Simulation summary

When CsLiO2Cl (space group Cm) is calculated with HSE06, the electronic DOS in a window of about ±0.2 eV centered on the Fermi energy is 0.209 states/eV per atom, the Hill-averaged shear modulus GH is 5.23 GPa, the Young's modulus E in the Hill approximation is 14.14 GPa, the polycrystalline Poisson's ratio ν (Hill average) is 0.353, the polycrystalline longitudinal elastic wave velocity vl is 2.845 km s⁻¹ and the transverse acoustic velocity vT in polycrystalline form is 1.357 km s⁻¹.
We ran r²SCAN on tetragonal LaPtAlSi2 (space group No. 107) and found that its electronic DOS in a window of about ±0.2 eV centered on the Fermi energy is 0.328 states/eV per atom, its Drude plasma energy ħω_p averaged over directions is 4.775 eV, its unscreened plasma energy in the basal plane is 5.183 eV, its Drude plasma energy ħω_p along the c axis is 3.833 eV, its ρ × λ (directional average) is 16.16 10⁻¹⁶ Ω m² and its basal-plane resistivity scaling figure of merit (ρ0λ) is 13.79 10⁻¹⁶ Ω m².
When cubic Ba3PtN (space group No. 221) is calculated with optB88-vdW, the electronic DOS in a window of about ±0.2 eV centered on the Fermi energy is 0.602 states/eV per atom.
When cubic Pd3Ga (space group No. 221) is calculated with AM05, the electronic DOS in a window of about ±0.2 eV centered on the Fermi energy is 0.886 states/eV per atom and the ⟨vF⟩ is 3.281 10⁵ m/s.
We ran HSE06 on hexagonal Zr3RhGa3Ge2 (space group No. 189) and found that its electronic DOS in a window of about ±0.2 eV centered on the Fermi energy is 0.601 states/eV per atom.
We ran GGA-PBEsol on tetragonal IrCuZnGa (space group No. 119) and found that its electronic DOS in a window of about ±0.2 eV centered on the Fermi energy is 0.310 states/eV per atom and its ⟨vF⟩ is 7.158 10⁵ m/s.
When orthorhombic Cd4SeTe3 (space group No. 65) is calculated with HSE06, the electronic DOS in a window of about ±0.2 eV centered on the Fermi energy is 0.310 states/eV per atom.
When cubic BS (space group No. 225) is calculated with rev-vdW-DF2, the electronic DOS in a window of about ±0.2 eV centered on the Fermi energy is 0.277 states/eV per atom, the ⟨vF⟩ is 13.01 10⁵ m/s and the energy relative to the R3m phase is 1122 meV/atom.